Calculated properties

trigonal PbSiCSn [P3m1] / PET-OMat-S (machine-learned potential) / E_form 0.64 eV per atom
Mg4SnN4 [P-43m] / PBEsol / conduction-band effective mass 0.13 m_0
Ag2InVO5 [P4mm] / CHGNet 0.3.0 (machine-learned potential) / lowest zone-centre optic mode frequency (negative when imaginary) -322.3 cm-1
PbSiGe2 [P-4m2], +3% shear strain between [100] and [001] / PET-MAD-S 1.6 (machine-learned potential) / energy difference ΔE with respect to the unstrained lattice 2.776 meV atom⁻¹ / shearing stress (τ) 1.108 GPa
monoclinic LiAuTe4 [P2/c] / PBEsol / cell volume per atom 27.4 Å³ per atom
Co2HfPt2 [I4/mmm] / MACE-MPA-0 (machine-learned potential) / C44 43.11 GPa / VRH Poisson's ratio 0.417
rhombohedral FeCl2 [R-3m] / LDA (VWN) / DOS near EF (about ±0.2 eV) 0.832 states/eV per atom / average band velocity magnitude at EF 1.382 10⁵ m/s / spin polarization near the Fermi level -100 % / largest atomic spin magnetic moment 3.492 Bohr magnetons [measured: ordered moment 4.4 μB (hexagonal, for Fe, neutron diffraction)]
SnSSe, freestanding sheet / PBEsol / directionally averaged hole effective mass (harmonic mean) 0.408 m_0
In3Al3PAs5 [P3m1], +3% biaxial strain in the (0001) plane / r²SCAN / conduction-band effective mass 0.09 m_0
GeSi3 [Cm], -3% biaxial strain in the (001) plane, other dimensions held / HSE06@PBE / theoretical minimum vertical band gap 0.991 eV
rhombohedral VNb2TaN4 [R3m], pressure: 3 GPa / PBE / cell volume per atom 10.2 Å³ per atom
monoclinic ordered Sn0.125Ge0.875S [Cm], lattice fixed to that of SnGe7Se8 / rVV10 / average nearest-neighbor distance 2.483 Å / average S-site bond length (3 nearest neighbors) 2.552 Å
VWN [P4/nmm] / PBEsol / product of resistivity and electron mean free path along the c direction 48.89 10⁻¹⁶ Ω m²
H2FeO2, freestanding sheet, under an in-plane biaxial strain of -0.5% / r2SCAN+rVV10 / IP 1.24 eV
tetragonal MoVS5 [I4mm] / revTPSS (remark: doubtful: it includes the strain energy of another functional's geometry) / E_form -0.13 eV per atom
WSeTe [P63mc], -2.25% biaxial strain in the (0001) plane / PBE+D3(BJ) / lowest zone-centre optic mode frequency (negative when imaginary) 28.73 cm-1 / average high-frequency dielectric constant 15.39
layered NiLiO2 [R-3m], +3.6% (0001) biaxial strain / PBE / magnetic moment per atom 0.25 μ_B/atom
rhombohedral TaSi3C3Sn [R3m] / vdW-DF-cx / DOS near EF (about ±0.2 eV) 0.415 states/eV per atom
MgZn2O3 [P3m1], P3m1 order with 33% unlike pairs / rigid-ion Morse (force field) / energy difference ΔE with respect to the P63mc ordered configuration 0.005 meV atom⁻¹
InGaAl2N4 [I-4], +2.4% uniaxial strain along [100] / r2SCAN+D3(BJ)-ATM / total (electronic + ionic) dielectric constant 9.6
rhombohedral V3MnLi2O8 [R3m] / PBE+U / magnetic moment per atom 0.57 μ_B/atom
orthorhombic ordered Sn2.5Ge0.5C2 [Imm2] / PET-MAD-S 1.6 (machine-learned potential) / E_form 0.76 eV per atom
tetragonal PdFeMn2 [P4/mmm], lattice fixed to that of Mn2FeNi / optB88-vdW / magnetic moment per atom 1.89 μ_B/atom
orthorhombic Zn2NiTe3 [Imm2] / MACE-MPA-0 (machine-learned potential) / cell volume per atom 27.7 Å³ per atom